Simulation summary

## bare Ge(100) p(2×2) surface with tilted dimers, C atom (bonded to 3 H and C) of intact adsorbed EtSH, adsorbed at a surface density of 0.78 × 10¹⁴ per cm²
PBEsol ΔSCF on r²SCAN+rVV10 geometries results
remark: its lab check passed, but had no case like this
C 1s core-level binding energy (CLBE, from the surface's pre-adsorption vacuum level, aligned to one measured peak): 290.17 eV